DFT results

According to r²SCAN+rVV10 with HSE06 band edges, Fe(110) bonded to Y2O3(110) has an electron barrier of 2.13 eV.